Simulation summary

| compound | space group | system | method | remark | result |
|---|---|---|---|---|---|
| amorphous In2O3 | - | reaction In-O + HCl → In-Cl + H-O of one molecule with one In-O bond, at one 2.24 Å bond picked as typical, with the attacked In bonded to 6 O, and the leaving O to 4 In at angles of 90°, 110° and 167° to the bond | PBE0-D3(BJ) on r²SCAN+rVV10 geometries | a learned potential made the glass | calculated E_g(Γ) before the molecule arrives 2.84 eV |
| pristine (001) facet of m-HfO2 | - | surface Hf atom (bonded to 6 O; 0.8 Å below the adsorbate-free surface's top heavy atom) beside intact adsorbed RuCp2, adsorption density 0.95 nm⁻² | r²SCAN+rVV10 | the surface is metastable, as it has a lower form; a bond of the surface opens | minimum Hf–O bond length 2.01 Å; maximum Hf–O bond length 2.28 Å |
| C on O's site with added H near the interface of amorphous Al2O3 on bixbyite In2O3(001) | - | 2.5 Å into the bixbyite In2O3 from interface 1 | TASK | one site in one model; the passivant doesn't stay bonded at the defect; includes a wider rearrangement of the stack; an unsure charge correction; its depth differs with its charge; the same calculation in HSE06 missed its lab check | E(+7/+3) − E_V in bixbyite In2O3 1.73 eV |
| β-Si3N4(0001) (NH2: 6.0 nm⁻², NH: 6.0 nm⁻²) | - | band of the rock of NH2 bonded to Si (4 modes per cell) at the reacting site before the step N-H* + SiMe3(NMe2) → N-SiMe2(NMe2)* + CH4, cell area 1.5 nm² | PBEsol | not checked against measurements | IR intensity per cell with the field normal to the surface 5.5 km/mol |
| reaction SiH4* → SiH3* + H* on Ni-terminated δ-Ni2Si(100) (axes b < a < c) precovered with 2.9 PF3 per nm² | - | surface cell area 1.05 nm² | harmonic transition-state theory on rev-vdW-DF2 | this method missed its lab check on clean surfaces' barriers; the layer rearranges into a higher form than its reference, and a lower one may exist | base-10 logarithm of the per-site reverse rate constant in s⁻¹ at 300 °C and unit coverages 10.7 |
| Co on Rh(111)-supported pseudomorphic bilayer Cu (one adatom) | - | - | RPBE | not checked against measurements; the added element's arrangement is assumed | activation energy for adatom hopping along the easiest direction 0.034 eV; adatom–substrate atom exchange barrier 0.717 eV |
| amorphous 2:1:2 indium-gallium-zinc oxide | - | Ga atom (bonded to 5 O; 3.45 Å from the defect) at interstitial H (charge +1; as a hydroxyl; nearest metals Zn at 2.5 Å, Zn at 2.5 Å, Ga at 2.5 Å, In at 2.7 Å and In at 3.2 Å) | r2SCAN | such values missed their lab check; a learned potential made the glass; the sign means little, as η is near 1 | ⁷¹Ga quadrupolar coupling constant C_Q -8.7 MHz; η (EFG) 0.94 |
| the aqueous cleavage of the Si-O bond of Si(OH)3-OH by water (helped by HF) | - | 3 further explicit waters, etchant at 1 mol/L, associative path | ωB97M-V/C-PCM//B3LYP-D4 | this method missed its lab check; in ωB97M-V/SMD it lies below a neighboring minimum, so is no barrier from that side | TS2 free energy referenced to the free reactants (H-transfer step, T = 25 °C) 78.4 kJ mol⁻¹; G(TS3, H transfer) − G(isolated reactants) at 25 °C 78.8 kJ mol⁻¹; G(TS4) − G(separated reactants) for Si–O cleavage with H transfer at 25 °C 62.9 kJ mol⁻¹ |
| HfZrO4 | Pc, monoclinic | Al_Hf–Al_Hf pair, polar orthorhombic phase, Hf and Zr in alternate (001) planes, charge -1, spin 1/2, about C1 symmetry, nucleus: Zr with 7 O at 2.03 to 2.33 Å, 2.22 Å from the atom with the most spin | PBEsol on HSE06 geometries | this charge is never the stable one; the isotropic part is numerically unsure by about 3 MHz; the isotropic part lacks core polarization | ⁹¹Zr Fermi contact term A_iso 3.77 MHz |
| α-cristobalite SiO2(101) surface with 4.9 single silanol groups per nm² | - | surface O atom (bonded to Si, and to V of the adsorbate; 0.3 Å below the adsorbate-free surface's top heavy atom) beside the adsorbed product of the step O-VCl3* + NH3 → O-VCl2(NH2)* + HCl (earlier: VCl4 binds at O-H and loses Cl as HCl), adsorption density 0.61 nm⁻² | r²SCAN on r²SCAN+rVV10 geometries | the product may have lower forms | net Bader charge of the oxygen atom in the ground state -1.33 e; final-state partial charge on O from Bader analysis, including the charge of the core hole -0.81 e |
| bare TiN(100) | - | surface Ti atom (bonded to 5 N, and to Cl of the adsorbate; level with the adsorbate-free surface's top heavy atom; one of 3 alike) beside intact adsorbed MoOCl4, coverage 0.86 per nm² | r²SCAN on r²SCAN+rVV10 geometries | partly dissociated, with a bond stretched by over 18%; may be in another magnetic state | net Bader charge of the titanium atom in the ground state 1.87 e; m_spin at the Ti site (ground state) 0.00 Bohr magnetons; full span of initial-state Ti 2p3/2 XPS shifts within the set of like atoms (highest − lowest) 0.13 eV |
| substitutional Co at a site 4.4 Å below the Ru(10-11) surface | - | - | RPBE on rescaled rev-vdW-DF2 geometries | the same calculation in rev-vdW-DF2 missed its lab check on pure metals; a lower magnetic state may have been missed | substitutional formation energy referenced to ferromagnetic solid Co and to solid Ru 0.37 eV |